{"compound": "CsZnAs", "space_group": "P63/mmc", "system": "element: Cs", "method": "PBEsol, harmonic", "root-mean-square displacement of Cs along one axis at 298 K by PBEsol [Å]": 0.152}